First-principles data

Calculations on the point defect Br_O in rhombohedral indium gallium zinc oxide (R3m) (on the 3a site with 1 Ga + 3 Zn neighbours at a mean 1.98 Å) with DFT-HSE06 yield a d_NN(Br–Zn) at q = +1 of 2.40 angstrom and a displacement of Br from the lattice site in charge state +1 of 0.32 angstrom.